Simulation summary

Sn5STe4 (R-3m) by PET-MAD-S 1.6 (machine-learned potential) → volume 30.8 Å³/atom
YCoSn (Pnma) by r2SCAN+rVV10 → volume 19.8 Å³/atom
Hf₃ZrTiSe₁₀ (Cm) by rVV10 → volume 25.2 Å³/atom
Hg2Zn8S2Te5Se3 (C2) by optPBE-vdW → volume 27.4 Å³/atom
Zr₂ZnAl (I4/mmm) by PET-OMat-S (machine-learned potential) → volume 19.0 Å³/atom
Ba₆In₄O₁₀TeSe (I4/mmm) by DFT-r2SCAN → volume 19.4 Å³/atom
RuPd₃Ge₄ (Pm) by optPBE-vdW → volume 16.3 Å³/atom
Nb₂VW₉ (Immm) by DFT-PBEsol → volume 15.7 Å³/atom
Sr₂ZnPBi (Cmc2₁) by SevenNet-l3i5 (machine-learned potential) → volume 29.4 Å³/atom
Hf₄TaNb₃N₄ (I4mm) by SG4 → volume 13.8 Å³/atom
La3InC (Pm-3m) by LAK → volume 30.4 Å³/atom
FePtTe₄ (P2/m) by SevenNet-0 (machine-learned potential) → volume 24.3 Å³/atom